compound & symmetry & case & functional & remark & surface energy γ [J/m^2] \\
\hline
BaSrGe3 & Cmcm, no. 63 & (001) face, 4.2-Å-thick slab & HSE06 & doubtful: it includes the strain energy of another functional's geometry & 0.58 \\